Simulation summary

4H-SiC, Co-for-C substitution (Co<sub>C</sub>), 4H, C(k) site, q = -1, off-center Co (vacancy-interstitial-like), no phonon-carrier scattering, orientational average; r2SCAN + T-matrix and Boltzmann transport (remark: this method missed its lab check on dopants that give free carriers; the defect's scattering is probably a little low); threshold defect concentration (lowering the lattice thermal conductivity at 300 K by 10%): 1.9e+18 cm⁻³; threshold defect concentration (lowering the lattice thermal conductivity at 300 K by 50%): 3.5e+19 cm⁻³